DFT results

## Si (Fd-3m) with Ga on 1.56% of the Si sites (7.7×10²⁰ cm⁻³), periodic array of neutral dopants, at the undoped r2SCAN lattice, no spin-orbit coupling
r2SCAN results
remark: the same calculation in HSE06 missed its lab check
theoretical change in the gap between the host-like VBM and CBM on doping: -0.070 eV

## C2/m β-Ga2O3 with 1.67% Sc substitution on the Ga sublattice (6.3×10²⁰ dopants/cm³), neutral impurity under periodic boundary conditions, site surrounded by 6 O, cell held at the undoped r2SCAN lattice, without spin-orbit coupling
r2SCAN results
remark: the same calculation in HSE06 missed its lab check
theoretical change in the gap between the host-like VBM and CBM on doping: 0.065 eV

## SiGe:Ga (F-43m, N_Ga = 7.3×10²⁰ cm⁻³, 3.12% of Si sites), non-SOC calculation, ordered alloy host at its undoped r2SCAN lattice constants, periodic neutral impurity array
HSE06 on r²SCAN geometries results
remark: this method missed its lab check
theoretical change in the gap between the host-like VBM and CBM on doping: -0.081 eV

## F-43m phase of InAs with Tl-for-In substitution at 6.25% of the In positions (doping level 1.1×10²¹ cm⁻³), neutral dopants in a periodic supercell, lattice constants fixed at the undoped r2SCAN+rVV10 values, without SOC
LAK on r²SCAN geometries results
remark: the same calculation in HSE06 missed its lab check
theoretical change in the gap between the host-like VBM and CBM on doping: -0.125 eV

## GaN (P63mc) with Ge on 2.78% of the Ga sites (1.2×10²¹ cm⁻³), periodic array of neutral dopants, at the undoped r2SCAN lattice, no spin-orbit coupling
r2SCAN results
remark: the same calculation in HSE06 missed its lab check
theoretical change in the gap between the host-like VBM and CBM on doping: -0.069 eV

## Si3Ge in the P-4m2 structure with 2.08% substitution of Si by P (dopant density 7.5×10²⁰ cm⁻³), ordered alloy, periodic array of neutral dopants, site beside 4 Si, at the undoped r2SCAN lattice, site symmetry -42m, no spin-orbit coupling
r2SCAN results
remark: the same calculation in HSE06 missed its lab check; another form is close in energy, and other methods may prefer it
theoretical change in the gap between the host-like VBM and CBM on doping: 0.029 eV

## ZnO (hexagonal, P63mc) with 2.78% Sb occupancy on the Zn site (1.2×10²¹ cm⁻³), without spin-orbit coupling, r2SCAN cell size and shape kept as before doping, periodically spaced neutral dopants, local point group 3m
LAK on r²SCAN geometries results
remark: the same calculation in HSE06 missed its lab check; another form is close in energy, and other methods may prefer it
theoretical change in the gap between the host-like VBM and CBM on doping: 0.390 eV

## P-doped 2H-WS2 (P63/mmc) with 1.56% of S sites substituted (5.7×10²⁰ cm⁻³), bulk layered material, ordered neutral dopants, lattice constants fixed at pristine r2SCAN+rVV10 values, SOC neglected
LAK on r²SCAN+rVV10 geometries results
remark: the same calculation in HSE06 missed its lab check
theoretical change in the gap between the host-like VBM and CBM on doping: -0.055 eV